compound & system & theory & remark & result \\
\hline
a-InGaZnO (In:Ga:Zn = 3:1:1) & In atom (with a share of the trapped electrons; neighbours O at 2.15, 2.18, 2.24 and 2.26 Å; nearest metal Zn at 2.68 Å; 3.42 Å from the defect) at interstitial H (charge -1; as a hydroxyl; nearest metals In at 2.3 Å, Zn at 2.3 Å, Zn at 2.6 Å, In at 2.7 Å and In at 2.8 Å) & LAK on r2SCAN geometries & such values missed their lab check, which had only other elements; a learned potential made the glass; it may ionize in a larger cell; metals trap two of the electrons, and in HSE06 such forms are almost never as stable as charge +1 & C_Q (e²qQ/h) of ¹¹⁵In 164 MHz; electric-field-gradient (EFG) asymmetry η 0.63 \\
In-Ga-O in the amorphous phase (In:Ga at. ratio 1:5) & In atom (bonded to 6 O at 2.11 to 2.46 Å), no defects, quench #6 & LAK on r2SCAN geometries & such values missed their lab check, which had only other elements; a learned potential made the glass & C_Q (e²qQ/h) of ¹¹⁵In 180 MHz \\
non-crystalline In2O3 & In atom (neighbours O at 2.04, 2.07, 2.19, 2.19 and 2.30 Å; nearest metal In at 3.01 Å; 3.29 Å from the defect) at an O vacancy (charge +2; the missing O was bonded to 3 In; nearest metals In at 2.3 Å, In at 2.4 Å, In at 3.3 Å, In at 3.4 Å and In at 4.0 Å) & HSE06 on r2SCAN geometries & such values missed their lab check, which had only other elements; a learned potential made the glass; includes a lasting rearrangement of the glass & C_Q (e²qQ/h) of ¹¹⁵In 302 MHz; electric-field-gradient (EFG) asymmetry η 0.83 \\
In-Ga-O in the amorphous phase (In:Ga at. ratio 2:1) & In atom (bonded to 6 O at 2.10 to 2.30 Å), no defects, quench #8 & LAK on r2SCAN geometries & such values missed their lab check, which had only other elements; a learned potential made the glass & C_Q (e²qQ/h) of ¹¹⁵In 228 MHz \\
amorphous In-Ga-Zn oxide (In:Ga:Zn = 4:1:1) & In atom (with a share of the trapped electrons; neighbours O at 2.10, 2.18, 2.21 and 2.39 Å; nearest metal In at 2.92 Å; 1.88 Å from the defect) at an O vacancy (charge 0; the missing O was bonded to 4 In; nearest metals In at 1.9 Å, In at 2.2 Å, In at 2.3 Å, In at 2.7 Å and In at 3.9 Å) & LAK on r2SCAN geometries & such values missed their lab check, which had only other elements; a learned potential made the glass; the sign means little, as η is near 1 & C_Q (e²qQ/h) of ¹¹⁵In -180 MHz; electric-field-gradient (EFG) asymmetry η 0.94 \\
a-InGaZnO (In:Ga:Zn = 2:1:2) & In atom (bonded to 5 O and 1 H; to 5 O without the defect; 2.03 Å from the defect) at interstitial H (charge -1; as H on metal; nearest metals In at 1.8 Å, In at 2.0 Å, Zn at 2.4 Å, Zn at 2.7 Å and In at 3.2 Å) & HSE06 on r2SCAN geometries & such values missed their lab check, which had only other elements; a learned potential made the glass; usually not the lowest form at this charge & C_Q (e²qQ/h) of ¹¹⁵In -89 MHz \\
a-InGaZnO (In:Ga:Zn = 10:1:1) & In atom (bonded to 5 O; 3.30 Å from the defect) at an O vacancy (charge +2; the missing O was bonded to 3 In; nearest metals In at 1.8 Å, In at 2.4 Å, In at 2.5 Å, In at 3.2 Å and In at 3.3 Å) & HSE06 on r2SCAN geometries & such values missed their lab check, which had only other elements; a learned potential made the glass & C_Q (e²qQ/h) of ¹¹⁵In -250 MHz \\
a-InGaZnO (In:Ga:Zn = 2:1:3) & In atom (neighbours O at 2.10, 2.12, 2.20 and 2.28 Å; H at 1.79 Å; nearest metal Ga at 3.15 Å; 1.79 Å from the defect) at an O vacancy holding one H (charge -1; as H on metal; the missing O was bonded to 2 In and 2 Zn; nearest metals Zn at 1.7 Å, In at 1.8 Å, Zn at 2.0 Å, In at 2.4 Å and In at 3.5 Å) & LAK on r2SCAN geometries & such values missed their lab check, which had only other elements; a learned potential made the glass; it may ionize in a larger cell; metals trap two of the electrons, and in HSE06 such forms are almost never as stable as charge +1 & C_Q (e²qQ/h) of ¹¹⁵In -150 MHz; electric-field-gradient (EFG) asymmetry η 0.39 \\
In-Zn-O in the amorphous phase (In:Zn at. ratio 5:1) & In atom (with a share of the trapped electrons; neighbours O at 2.07, 2.15, 2.23 and 2.28 Å; nearest metal In at 2.83 Å; 3.31 Å from the defect) at interstitial H (charge -1; as a hydroxyl; nearest metals In at 2.6 Å, In at 3.0 Å, In at 3.0 Å, In at 3.3 Å and In at 3.3 Å) & HSE06 on r2SCAN geometries & such values missed their lab check, which had only other elements; a learned potential made the glass; the structure isn't a minimum in HSE06; it may ionize in a larger cell; metals trap two of the electrons, and in HSE06 such forms are almost never as stable as charge +1; includes a lasting rearrangement of the glass; the sign means little, as η is near 1 & C_Q (e²qQ/h) of ¹¹⁵In -323 MHz; electric-field-gradient (EFG) asymmetry η 0.87 \\
In-Ga-O in the amorphous phase (In:Ga at. ratio 3:1) & In atom (bonded to 5 O; 2.85 Å from the defect) at interstitial H (charge -1; as H on metal; nearest metals In at 1.8 Å, In at 2.1 Å, In at 2.8 Å, In at 2.9 Å and In at 3.5 Å) & r2SCAN & such values missed their lab check, which had only other elements; a learned potential made the glass; usually not the lowest form at this charge & C_Q (e²qQ/h) of ¹¹⁵In 178 MHz; electric-field-gradient (EFG) asymmetry η 0.64 \\
In-Ga-O in the amorphous phase (In:Ga at. ratio 1:2) & In atom (bonded to 5 O; 3.04 Å from the defect) at interstitial H (charge -1; as a hydroxyl; nearest metals Ga at 2.4 Å, Ga at 2.6 Å, In at 2.6 Å, Ga at 2.7 Å and In at 3.0 Å) & HSE06 on r2SCAN geometries & such values missed their lab check, which had only other elements; a learned potential made the glass; metals trap two of the electrons, and in HSE06 such forms are almost never as stable as charge +1; the sign means little, as η is near 1 & C_Q (e²qQ/h) of ¹¹⁵In -355 MHz \\
a-InGaZnO (In:Ga:Zn = 2:3:1) & In atom (with a share of the trapped electrons; neighbours O at 2.11, 2.21, 2.23, 2.37 and 2.38 Å; nearest metal In at 2.80 Å; 4.42 Å from the defect) at an O vacancy holding one H (charge -1; as H on metal; the missing O was bonded to 3 In and 1 Ga; nearest metals Ga at 2.0 Å, In at 2.3 Å, In at 2.3 Å, In at 2.4 Å and Ga at 2.8 Å) & LAK on r2SCAN geometries & such values missed their lab check, which had only other elements; a learned potential made the glass; it may ionize in a larger cell; metals trap two of the electrons, and in HSE06 such forms are almost never as stable as charge +1; includes a lasting rearrangement of the glass & C_Q (e²qQ/h) of ¹¹⁵In -345 MHz; electric-field-gradient (EFG) asymmetry η 0.26 \\
In-Zn-O in the amorphous phase (In:Zn at. ratio 2:1) & In atom (bonded to 6 O; 3.06 Å from the defect) at interstitial H (charge +1; as a hydroxyl; nearest metals Zn at 2.5 Å, In at 2.6 Å, In at 2.7 Å, In at 3.1 Å and Zn at 3.1 Å) & LAK on r2SCAN geometries & such values missed their lab check, which had only other elements; a learned potential made the glass; includes a lasting rearrangement of the glass & C_Q (e²qQ/h) of ¹¹⁵In -245 MHz \\
a-InGaZnO (In:Ga:Zn = 3:2:1) & In atom (bonded to 6 O; 2.64 Å from the defect) at interstitial H (charge +1; as a hydroxyl; nearest metals Ga at 2.5 Å, In at 2.6 Å, In at 2.8 Å, In at 3.1 Å and In at 3.3 Å) & HSE06 on r2SCAN geometries & such values missed their lab check, which had only other elements; a learned potential made the glass & C_Q (e²qQ/h) of ¹¹⁵In -65 MHz \\
amorphous In-Zn oxide (In:Zn = 1:2) & In atom (bonded to 5 O; to 6 O without the defect; 2.28 Å from the defect) at an O vacancy holding one H (charge -1; as H on metal; the missing O was bonded to 1 In and 3 Zn; nearest metals Zn at 1.9 Å, Zn at 2.1 Å, In at 2.3 Å, Zn at 2.4 Å and Zn at 2.8 Å) & LAK on r2SCAN geometries & such values missed their lab check, which had only other elements; a learned potential made the glass; it may ionize in a larger cell; metals trap two of the electrons, and in HSE06 such forms are almost never as stable as charge +1 & C_Q (e²qQ/h) of ¹¹⁵In 311 MHz \\
In-Zn-O in the amorphous phase (In:Zn at. ratio 1:1) & In atom (bonded to 6 O at 2.11 to 2.31 Å) (the lower in coupling of 2 such), no defects, quench #5 & LAK on r2SCAN geometries & such values missed their lab check, which had only other elements; a learned potential made the glass; the sign means little, as η is near 1 & C_Q (e²qQ/h) of ¹¹⁵In -99 MHz \\